compound	system	functional	remark	EB(Co 2p3/2) (EF = 0, calibrated to one experimental line) [eV]
pristine Co(0001)	surface Co atom (bonded to H and 9 Co; level with the adsorbate-free surface's top heavy atom; one of 2 alike) beside reacted trisilylamine (split into H8NSi3 (on Co) and H (on Co)), coverage 1.19 per nm²	r²SCAN ΔSCF on r²SCAN+rVV10 geometries	its lab check passed, but had no case like this; its calibration, in a metal, may not carry over; other products may be lower; about the mean of a spin-split line	778.34
clean CoSi2(111) with the surface stacking sequence Si/Co/Si	surface Co atom (bonded to 7 Si, and to C of the adsorbate; 0.5 Å below the adsorbate-free surface's top heavy atom) beside intact adsorbed CH2, coverage 0.91 per nm²	r²SCAN ΔSCF on r²SCAN+rVV10 geometries	its lab check passed, but had no case like this; its calibration, in a metal, may not carry over	778.37